First-principles data

Ag (space group Fm-3m), cleavage through a sheet of Ge on Ag sites in the (111) plane, 3.42 Ge per nm² or 1 per 4 primitive cells of the plane, neutral cell, cut between atomic planes 2.37 Å apart by r²SCAN+rVV10 on r²SCAN geometries (remark: the same calculation in r2SCAN missed its lab check) => change in the relaxed work of separation per Ge atom (its segregation energy from the crystal to the new surface, negative if it embrittles) -0.39 eV, relative change in the relaxed work of separation (from the pure crystal's) -8.9 %